DFT results

In5Bi3 (I4/mcm) was studied in r2SCAN+rVV10, where its formation energy equals 0.02 eV/atom. Within r2SCAN+rVV10, KLi(NH2)2 (Pnma) is found to have a formation energy of -0.54 eV/atom. CoPt3 (P4/mmm) was studied in r2SCAN meta-GGA, where its formation energy equals -0.11 eV/atom. Within r2SCAN meta-GGA, Sc5Ga2Sb2 (Cmce) is found to have a formation energy of -0.90 eV/atom.